DFT results

r2SCAN+rVV10 predicts that the (0001) surface of PoTeSe (space group P-3m1) has a surface energy σ of 0.16 J m⁻².
r2SCAN+rVV10 gives the (0 1 0) face of silicon dioxide (SiO2) (space group #36) a surface energy σ of 1.70 J m⁻². Experiment gives SiO2 (phase not stated) a mean surface energy of 0.3 J/m².
r2SCAN+rVV10 predicts that the (110) surface of BaV2S5 (space group Pmmn) has a surface energy σ of 0.49 J m⁻².
r2SCAN meta-GGA predicts that the MgLiH3(01-12) surface (space group #161) has a surface energy σ of 0.73 J m⁻².
r2SCAN+rVV10 gives the (0001) surface of Sc4MnCo6Si (space group P-3m1) a surface energy σ of 2.05 J m⁻².
r2SCAN+rVV10 predicts that the BiAg2IO6(1 1 -1) surface (space group #2) has a surface energy σ of 0.68 J m⁻².
r2SCAN meta-GGA predicts that the LiK2RbGe2Si2(1 2 0) surface (space group #59) (remark: may be polar) has a surface energy σ of 0.38 J m⁻².
r2SCAN meta-GGA gives the BaB3C2N(0 0 1) surface (space group #5) (remark: may be polar) a surface energy σ of 1.14 J m⁻².
r2SCAN meta-GGA gives the (001) surface of Ba2HfNb4O9 (space group P4/mmm) a surface energy σ of 1.11 J m⁻².
r2SCAN meta-GGA gives the polar orthorhombic zirconium oxide(1 0 0) surface (remark: perhaps lowered by a distortion) a surface energy σ of 1.45 J m⁻². Experimentally, ZrO2 (amorphous) has a mean surface energy of 0.5 J/m² (surface in air, drop solution calorimetry).
r2SCAN meta-GGA predicts that the Pb3Zr6C2O(11-22) surface (space group #193) has a surface energy σ of 1.35 J m⁻².
r2SCAN+rVV10 predicts that the Fe8NbZr3(1 0 3) surface (space group #115) has a surface energy σ of 2.74 J m⁻².
r2SCAN meta-GGA predicts that the ReTiPb2O6(1 1 0) surface (space group #12) has a surface energy σ of 1.03 J m⁻².
r2SCAN meta-GGA gives the Hf3Te(0 0 1) surface (space group #12) a surface energy σ of 0.06 J m⁻².
r2SCAN meta-GGA gives the WAlBaNaO6(11-20) surface (space group #186) (remark: perhaps lowered by a distortion) a surface energy σ of 0.76 J m⁻².
r2SCAN meta-GGA predicts that the CrBaS3(1 1 2) surface (space group #71) has a surface energy σ of 0.20 J m⁻².
r2SCAN+rVV10 gives the (11-2) surface of CuAu3Te4 (space group C2/m) a surface energy σ of 0.24 J m⁻².
r2SCAN meta-GGA predicts that the (21-31) surface of V12Cu3Ga4AlN4 (space group R3) has a surface energy σ of 2.65 J m⁻².
r2SCAN meta-GGA predicts that the InGe14As(1 1 0) surface (space group #216) has a surface energy σ of 0.94 J m⁻².
r2SCAN meta-GGA predicts that the (1 1 -1) face of aluminium orthoborate (AlBO3) (space group #15) has a surface energy σ of 1.24 J m⁻².
r2SCAN meta-GGA predicts that the SnInV6(1 0 0) surface (space group #200) has a surface energy σ of 1.92 J m⁻².
r2SCAN meta-GGA gives the CrAl3O6(10-14) surface (space group #148) a surface energy σ of 1.83 J m⁻².
r2SCAN meta-GGA gives the Re2MgCaO6(0 2 1) surface (space group #26) (remark: may be polar) a surface energy σ of 1.53 J m⁻².
r2SCAN meta-GGA gives the RhV4(6 0 1) surface (space group #12) a surface energy σ of 3.03 J m⁻².
r2SCAN meta-GGA predicts that the IrMn3Si(2 2 1) surface (space group #198) has a surface energy σ of 1.84 J m⁻².
r2SCAN meta-GGA gives the BeMnCaP2(1 2 -1) surface (space group #14) a surface energy σ of 0.65 J m⁻².
r2SCAN meta-GGA predicts that the Fe4LiN4(1 3 0) surface (space group #87) has a surface energy σ of 1.21 J m⁻².
r2SCAN meta-GGA predicts that the (110) surface of Mo3Fe2C (space group P4132) has a surface energy σ of 2.69 J m⁻².
r2SCAN+U predicts that the Tc3TiMn4O12(01-15) surface (space group #161) (remark: may be polar) has a surface energy σ of 1.54 J m⁻².
r2SCAN meta-GGA gives the Fe3VScLu(1 1 1) surface (space group #198) a surface energy σ of 2.00 J m⁻².
r2SCAN+rVV10 predicts that the (1 0 0) face of ammonium trifluorocuprate(II) (NH4CuF3) (space group #43) has a surface energy σ of 0.43 J m⁻².
r2SCAN meta-GGA predicts that the (0 0 1) face of sodium cobalt oxide (NaCoO2) (space group #33) has a surface energy σ of 0.76 J m⁻².